Computed values

At the r2SCAN level, K2Ca2NpO6 (potassium calcium neptunium oxide) (space group #12) shows an electron mass parallel to the a-axis of 16 m₀ and a conduction-band effective mass along b of 22 m₀. At the r2SCAN+rVV10 level, Ba3V2Se8 (barium vanadium selenide) (space group #166) shows an effective mass of conduction electrons within the a–b plane of 2.5 m₀ and an effective mass of electrons along the crystallographic c axis of 2.5 m₀. At the r2SCAN level, Nb1 O6 Sb1 Ti1 (space group #2) shows a conduction-band effective mass at 27° from [011] of 2.4 m₀, an effective mass of electrons at an angle of 10° to the crystallographic a axis of 3.1 m₀ and a conduction-band effective mass at 12° from [01−1] of 6.2 m₀. At the r2SCAN level, CsLaO2 (space group R-3m) shows an effective mass of conduction electrons within the a–b plane of 0.49 m₀ and an effective mass of electrons along the crystallographic c axis of 0.74 m₀. At the r2SCAN level, NaNp2F9 (sodium neptunium fluoride) (space group #62) shows an effective mass of electrons along the crystallographic c axis of 11 m₀, an electron mass parallel to the a-axis of 18 m₀ and a conduction-band effective mass along b of 22 m₀. According to r2SCAN, TlHg2PdF8 (thallium mercury palladium fluoride) (space group #2) has a conduction-band effective mass 27° off the ac-plane normal of 6.2 m₀, a conduction-band effective mass at 3° from [1−11] of 10 m₀ and a conduction-band effective mass at 24° from [10−1] of 23 m₀. At the r2SCAN+U+rVV10 level, Br2 Co1 F2 Rb2 (space group #12) shows a conduction-band effective mass along b of 36 m₀. At the r2SCAN level, BaSnF6 (barium tin fluoride) (space group #67) shows an electron mass parallel to the a-axis of 0.65 m₀, a conduction-band effective mass along b of 0.71 m₀ and an effective mass of electrons along the crystallographic c axis of 0.81 m₀. According to r2SCAN, Cs2RbHg3F12 (space group C2) has a conduction-band effective mass along b of 1.8 m₀, an effective mass of conduction electrons along a direction inclined 8° to the reciprocal lattice vector a* of 15 m₀ and an electron effective mass at 8° from the c axis of 33 m₀. According to r2SCAN+rVV10, C12H30Cl3CoN6 (space group R-3) has an effective mass of conduction electrons within the a–b plane of 28 m₀ and an effective mass of electrons along the crystallographic c axis of 38 m₀. At the r2SCAN+rVV10 level, Na2Tl3AgCl6 (sodium thallium silver chloride) (space group #12) shows an effective mass of electrons at an angle of 4° to the normal of the ab plane of 0.56 m₀ and an effective electron mass m*_e (⊥ to that direction) of 0.58 m₀. According to r2SCAN, Ba2 La1 O6 Sb1 (space group #12) has an effective mass of electrons at an angle of 17° to the crystallographic a axis of 0.58 m₀, an effective mass of electrons at an angle of 17° to the normal of the ab plane of 0.71 m₀ and a conduction-band effective mass along b of 0.73 m₀. According to r2SCAN, Fr3Hg2F7 (space group I4/mmm) has an effective mass of conduction electrons within the a–b plane of 0.44 m₀ and an effective mass of electrons along the crystallographic c axis of 0.58 m₀. According to r2SCAN, Cd4SeF6 (space group R-3m) has an effective mass of conduction electrons within the a–b plane of 0.22 m₀ and an effective mass of electrons along the crystallographic c axis of 0.30 m₀. At the r2SCAN level, Ba4Cr2TaS9 (barium chromium tantalum sulfide) (space group #150) shows an effective mass of conduction electrons within the a–b plane of 7.5 m₀ and an effective mass of electrons along the crystallographic c axis of 1.1 m₀. At the r2SCAN level, BaPtF (barium platinum fluoride) (space group #166) shows an effective mass of conduction electrons within the a–b plane of 0.34 m₀ and an effective mass of electrons along the crystallographic c axis of 0.49 m₀.